## fragmentation of adsorbed SiH3SiHSiH3 into SiH3SiH and SiH3 adspecies on Si-terminated t-WSi2(112)
RPBE//rev-vdW-DF2 results
remark: no saddle, as the path falls straight to the products
barrier along the proposed path, relative to the adsorbed reactant: 0.58 eV

## RuH(PF2)2* → Ru(PF2)2* + H* on Ru(0001)
RPBE//rev-vdW-DF2 results
remark: no saddle, as the path falls straight to the products; the top lies below the separated reactants or products
barrier along the proposed path, relative to the adsorbed reactant: -0.02 eV

## elementary step Al(CH3)2BrCl* → Al(CH3)2Br* + Cl* on the Al-terminated (110) surface of γ-TiAl
optB88-vdW//rev-vdW-DF2 results
remark: the same calculation in rev-vdW-DF2 missed its lab check; no saddle, as the path falls straight to the products
barrier along the proposed path, relative to the adsorbed reactant: 0.64 eV

## surface reaction Al(CH2CHCH2)(C2H5)_ads → Al(C2H5)_ads + CH2CHCH2_ads at the Al/Ni-terminated (110) surface of NiAl
RPBE//rev-vdW-DF2 results
remark: no saddle was found on the path
barrier along the proposed path, relative to the adsorbed reactant: 0.45 eV

## SiH2* → SiH* + H* on Ir(111)
RPBE//rev-vdW-DF2 results
remark: no saddle was found on the path
barrier along the proposed path, relative to the adsorbed reactant: 0.00 eV

## reaction Cu(CH3N(CH3)CH2C(CH3)O)(dmap)* → Cu(dmap)* + CH3N(CH3)CH2C(CH3)O* on Cu(111), dmap: 1-dimethylamino-2-propoxide
optB88-vdW//rev-vdW-DF2 results
remark: the same calculation in rev-vdW-DF2 missed its lab check; no saddle was found on the path; the top lies below the separated reactants or products
barrier along the proposed path, relative to the adsorbed reactant: 0.12 eV

## the reaction cyclo[CH2CH2CH2CH2CH2CH2]* → cyclo[CH2CH2CH2CH2CH2CH]* + H* on Si-terminated Mo5Si3(110)
r²SCAN+rVV10//rev-vdW-DF2 results
remark: the same calculation in rev-vdW-DF2 missed its lab check; no saddle was found on the path
barrier along the proposed path, relative to the adsorbed reactant: 1.05 eV
highest energy on the proposed pathway, relative to the vapour-phase reactant: 0.54 eV

## the reaction Zn(C2H5)F* → Zn(C2H5)* + F* on W(110)
RPBE//rev-vdW-DF2 results
remark: an adsorbate has partly split; no saddle, as the path falls straight to the products
barrier along the proposed path, relative to the adsorbed reactant: 0.01 eV

## *MoO2Br2 → *MoOBr2 + *O on NH*-precovered Mo(110), 10.7 NH* nm⁻², supercell area of 1.12 nm²
optB88-vdW//rev-vdW-DF2 results
remark: the same calculation in rev-vdW-DF2 missed its lab check on clean surfaces' barriers; the layer rearranges into a higher form than its reference, and a lower one may exist; no saddle, and the path may rise further
barrier along the proposed path, relative to the adsorbed reactant: 0.61 eV
highest energy on the proposed pathway, relative to the vapour-phase reactant: -2.27 eV

## fragmentation of surface-bound [Al(CH3CH(CH2)CH3)2(acac)] into Al(CH3CH(CH2)CH3)2 and acac adsorbates on the aluminum/iridium-terminated (110) facet of IrAl, acac: acetylacetonate
RPBE//rev-vdW-DF2 results
remark: an earlier saddle may be higher; no saddle, and the path may rise further; the reactant is unbound in this method, so this means little
barrier along the proposed path, relative to the adsorbed reactant: 0.90 eV

## RhCl(PF3)2(ads) → RhCl(PF3)(ads) + PF3(ads) on Cl-covered Rh(111), initial Cl coverage 2.5 atoms nm⁻², supercell area of 1.57 nm²
r²SCAN+rVV10//rev-vdW-DF2 results
remark: the same calculation in rev-vdW-DF2 missed its lab check on clean surfaces' barriers; it may split as it lands; no saddle, as the path falls straight to the products; the slab's lower magnetic state isn't used; the top lies below the separated reactants or products
barrier along the proposed path, relative to the adsorbed reactant: -0.10 eV

## surface reaction Al(C2H5)3_ads → Al(C2H5)2_ads + C2H5_ads at the Al/Co-terminated (110) surface of CoAl
RPBE//rev-vdW-DF2 results
remark: no saddle, as the path falls straight to the products
barrier along the proposed path, relative to the adsorbed reactant: 0.09 eV
highest energy on the proposed pathway, relative to the vapour-phase reactant: -0.16 eV

## SiClOC(CH3)(CHC(CH3)(O))_ad → acac_ad + SiCl_ad on RuSi(110) (CsCl prototype, Ru/Si termination), acac: acetylacetonate
RPBE//rev-vdW-DF2 results
remark: no saddle was found on the path
barrier along the proposed path, relative to the adsorbed reactant: 0.71 eV

## the reaction Ta((CH3)3CN)(N(CH3)2)2N* → Ta((CH3)3CN)(N(CH3)2)2* + N* on N-terminated ε-TaN(10-11)
RPBE//rev-vdW-DF2 results
remark: no saddle was found on the path
barrier along the proposed path, relative to the adsorbed reactant: 1.00 eV

## the reaction cyclo[CH(SiI)CHCHCHCH]* → (Cp)* + SiI* on Si-terminated IrSi(011) (axes b < a < c)
r²SCAN+rVV10//rev-vdW-DF2 results
remark: the same calculation in rev-vdW-DF2 missed its lab check; no saddle, as the path falls straight to the products; further bonds break past the saddle; the top lies below the separated reactants or products
barrier along the proposed path, relative to the adsorbed reactant: 0.53 eV

## SiHI2(ads) → SiHI(ads) + I(ads) on Si-terminated TaSi2(10-12)
r²SCAN+rVV10//rev-vdW-DF2 results
remark: the same calculation in rev-vdW-DF2 missed its lab check; no saddle, as the path falls straight to the products
barrier along the proposed path, relative to the adsorbed reactant: 0.07 eV

## the reaction Sc(C2H4)Cp2* → ScCp2* + C2H4* on Al/Sc-terminated Al3Sc(111)
rev-vdW-DF2 results
remark: this method missed its lab check; an earlier saddle may be higher; no saddle was found on the path
barrier along the proposed path, relative to the adsorbed reactant: 0.17 eV

## elementary step MoO2Cl2* → MoO2Cl* + Cl* on Si-terminated MoSi2(112) (tetragonal phase) at an initial Cl* coverage of 8.1 nm⁻², supercell area of 1.24 nm²
RPBE//rev-vdW-DF2 results
remark: the surface itself rearranges; the layer rearranges into a higher form than its reference, and a lower one may exist; it may split as it lands; the layer has a lower arrangement that the search missed; may include a further rebuilding of the surface; no saddle was found on the path; the reactant is unbound in this method, so this means little
barrier along the proposed path, relative to the adsorbed reactant: 0.54 eV

## Co(CO)(a) → Co(a) + CO(a) on the (100) face of CoSi exposing both Co and Si
optB88-vdW//rev-vdW-DF2 results
remark: the same calculation in rev-vdW-DF2 missed its lab check; no saddle, as the path falls straight to the products
barrier along the proposed path, relative to the adsorbed reactant: 0.39 eV

## the reaction RuO2* → RuO* + O* on Al-terminated RuAl(100) precovered with 20.5 O per nm², 1.07 nm² cell
RPBE//rev-vdW-DF2 results
remark: the surface itself rearranges; the layer rearranges into a higher form than its reference, and a lower one may exist; an adsorbed state may be short-lived; the layer has a lower arrangement that the search missed; may include a further rebuilding of the surface; no saddle, and the path may rise further
barrier along the proposed path, relative to the adsorbed reactant: 2.12 eV
ΔE from the separately adsorbed products to the top of the proposed path: 5.73 eV

## the reaction Co(PF3)* → Co* + PF3* on Co(0001)
RPBE//rev-vdW-DF2 results
remark: a bond is so stretched that an adsorbate may be little more than its pieces; a ligand is bound by another atom than usual; no saddle, as the path falls straight to the products; the top lies below the separated reactants or products
barrier along the proposed path, relative to the adsorbed reactant: -0.08 eV

## CuCl* → Cu* + Cl* on Al-terminated θ-CuAl2(001)
optB88-vdW//rev-vdW-DF2 results
remark: the same calculation in rev-vdW-DF2 missed its lab check; the surface itself rearranges; no saddle, as the path falls straight to the products
barrier along the proposed path, relative to the adsorbed reactant: 0.16 eV
highest energy on the proposed pathway, relative to the vapour-phase reactant: -3.18 eV

## surface reaction SiClI2(a) → SiClI(a) + I(a) on the Si termination of TiSi(210) (unit cell axes b < c < a)
optB88-vdW//rev-vdW-DF2 results
remark: the same calculation in rev-vdW-DF2 missed its lab check; no saddle, as the path falls straight to the products; the top lies below the separated reactants or products
barrier along the proposed path, relative to the adsorbed reactant: -0.10 eV

## Ni(CH3N(CH2)CH2CH2N(CH3)CH3)Cl2* → NiCl2* + CH3N(CH2)CH2CH2N(CH3)CH3* on NiSi(111) (mixed Ni/Si termination)
optB88-vdW//rev-vdW-DF2 results
remark: the same calculation in rev-vdW-DF2 missed its lab check; the barrier may be far too high, as the path may not begin at the reactant's lowest pose; no saddle, as the path falls straight to the products
barrier along the proposed path, relative to the adsorbed reactant: 0.26 eV

## the reaction Mo((CH3)3CNH2)(NH)* → Mo(NH)* + (CH3)3CNH2* on Mo/N-terminated β-Mo2N(001)
r²SCAN+rVV10//rev-vdW-DF2 results
remark: the same calculation in rev-vdW-DF2 missed its lab check; no saddle, and the path may rise further
barrier along the proposed path, relative to the adsorbed reactant: 0.38 eV

## reaction Al(N(CH3)2)(C2H5)2* → Al(N(CH3)2)(C2H5)* + C2H5* on Al-terminated Al3Ta(110)
rev-vdW-DF2 results
remark: this method missed its lab check; no saddle was found on the path
barrier along the proposed path, relative to the adsorbed reactant: 0.15 eV
highest energy on the proposed pathway, relative to the vapour-phase reactant: -1.96 eV

## reaction Ti(N(CH3)2)(Cp)* → Ti(N(CH3)2)* + (Cp)* on Si-terminated C54-TiSi2(111)
rev-vdW-DF2 results
remark: this method missed its lab check; no saddle, and the path may rise further
barrier along the proposed path, relative to the adsorbed reactant: 1.77 eV

## Co(CO)(NO)* → Co(NO)* + CO* on Si-terminated CoSi2(111)
RPBE//rev-vdW-DF2 results
remark: no saddle, as the path falls straight to the products
barrier along the proposed path, relative to the adsorbed reactant: 0.39 eV

## SiF2CH3 dissociation into CH3 and SiF2 on the Ni-terminated (100) surface of δ-Ni2Si (lattice axes b < a < c)
rev-vdW-DF2 results
remark: this method missed its lab check; no saddle was found on the path
barrier along the proposed path, relative to the adsorbed reactant: 0.51 eV

## Mo(CO)2* → Mo(CO)* + CO* on Si-terminated Mo3Si(110)
RPBE//rev-vdW-DF2 results
remark: no saddle, as the path falls straight to the products
barrier along the proposed path, relative to the adsorbed reactant: 0.58 eV

## Ni(cyclo[CCHCHCHCH])* → Ni* + cyclo[CCHCHCHCH]* on Si-terminated NiSi2(111)
r²SCAN+rVV10//rev-vdW-DF2 results
remark: the same calculation in rev-vdW-DF2 missed its lab check; no saddle was found on the path
barrier along the proposed path, relative to the adsorbed reactant: 0.77 eV